compound  system  functional  remark  result
NH2 adlayer on Al-terminated Ni2Al3(10-11)  slab cell with a surface area of 1.21 nm²  r²SCAN+rVV10//rev-vdW-DF2  not checked against measurements; the surface itself rearranges  integral formation energy per adsorbate at 10.8 nm⁻², NH3(g)/H2(g) references -1.03 eV; integral formation energy per adsorbate at 11.6 nm⁻², NH3(g)/H2(g) references -0.94 eV; integral formation energy per adsorbate at 13.2 nm⁻², NH3(g)/H2(g) references -0.78 eV
an adlayer of acac on Al-terminated NiAl(100)  1.49 nm² cell, acac: acetylacetonate  optB88-vdW//rev-vdW-DF2  not checked against measurements  adlayer energy of formation normalized per adsorbate, 0.7 adsorbates per nm², reference gases CH4, H2O and H2 1.39 eV; adlayer energy of formation normalized per adsorbate, 1.3 adsorbates per nm², reference gases CH4, H2O and H2 1.48 eV; adlayer energy of formation normalized per adsorbate, 2.0 adsorbates per nm², reference gases CH4, H2O and H2 1.51 eV; adlayer energy of formation normalized per adsorbate, 2.7 adsorbates per nm², reference gases CH4, H2O and H2 1.53 eV; adlayer energy of formation normalized per adsorbate, 3.3 adsorbates per nm², reference gases CH4, H2O and H2 1.87 eV
adlayer of MeCp on Al-terminated D023-ZrAl3(110)  slab cell with a surface area of 2.45 nm²  RPBE//rev-vdW-DF2  not checked against measurements  integral formation energy per adsorbate at 2.9 nm⁻², CH4(g)/H2(g) references 7.27 eV; integral formation energy per adsorbate at 4.1 nm⁻², CH4(g)/H2(g) references 7.53 eV; integral formation energy per adsorbate at 4.5 nm⁻², CH4(g)/H2(g) references 7.89 eV
an adlayer of atomic O on Al/Cu-terminated θ-CuAl2(101)  1.41 nm² cell  r²SCAN+rVV10//rev-vdW-DF2  not checked against measurements; the surface itself rearranges; at best metastable in rev-vdW-DF2; may be far too high, as forms that rebuild the surface were set aside; the thin slab's top layer has slid  mean energy of formation per adsorbate from O2(g) at 14.9 per nm² -4.47 eV